First-principles data

InAlO3 (Pmn21) by r2SCAN meta-GGA -> average volume per atom 16.1 A^3/atom
orthorhombic Ag1 V5 (Cmmm, orthorhombic) by r²SCAN+rVV10 -> average DOS within approximately ±0.2 eV of the Fermi level 0.893 states/eV per atom
orthorhombic Ba1 Mg2 P2 (Fddd, orthorhombic) by r2SCAN meta-GGA -> average volume per atom 25.3 A^3/atom
monoclinic Cu1 Hg2 In1 Se4 (Cm, monoclinic) by vdW-DF3-opt1 -> average volume per atom 26.6 A^3/atom
cubic Ni$_3$Al (trinickel aluminide) (Fm$\bar{3}$m, cubic) by r2SCAN meta-GGA (remark: without LO-TO splitting) -> highest Γ-point phonon frequency 336 cm⁻¹
tetragonal CdSnN$_2$ (cadmium tin nitride) (I$\bar{4}$2d, tetragonal) by r2SCAN meta-GGA -> average volume per atom 15.6 A^3/atom
monoclinic Ca4 N4 S1 Se1 (C2, monoclinic) by DFT (PBEsol) -> average volume per atom 17.4 A^3/atom
tetragonal Nb1 O4 P1 (I4$_1$/a, tetragonal) by DFT (PBEsol) -> average volume per atom 9.6 A^3/atom
orthorhombic Cu1 La2 Pt1 (Amm2, orthorhombic), -2.4% biaxial strain in the (100) plane by MACE-MPA-0 (machine-learned potential) -> E(ε) − E(0) 4.628 meV/atom, half-trace of the in-plane stress tensor (compression negative) -1.283 GPa
orthorhombic Br3 I1 Rb4 (Cmmm, orthorhombic) by PET-MAD-S 1.6 (machine-learned potential) -> Hill-averaged shear modulus G$_H$ 6.96 GPa, E$_{VRH}$ 17.45 GPa, ν$_{VRH}$ 0.254, longitudinal acoustic velocity (polycrystalline average) 2.511 km/s, shear sound speed (polycrystalline) 1.442 km/s, θ$_D$ from elastic constants 135.1 K
trigonal Al3 N1 P2 (P3m1, trigonal), -3% biaxial strain in the (0001) plane by DFT (PBEsol) -> lowest zone-center optical phonon frequency (negative if imaginary) 79.97 cm⁻¹
tetragonal H4 Pt1 Sr2 (I4/mmm, tetragonal), -2% biaxial strain in the (001) plane by r2SCAN meta-GGA -> computed minimum direct band gap 1.435 eV